| Compound | Space group | System | Theory | a-axis lattice constant [angstrom] | Unit cell dimension b [angstrom] | c lattice constant [angstrom] | Mass density [g cm⁻³] | Average distance from each atom to its closest neighbor [angstrom] | Minimum distance from B to its nearest neighbors [angstrom] |
|---|---|---|---|---|---|---|---|---|---|
| CoNi3B2 | C2 | -1.2% biaxial strain in the (100) plane | DFT-PBE | 6.613 | 4.913 | 6.454 | 8.232 | 2.096 | 2.074 |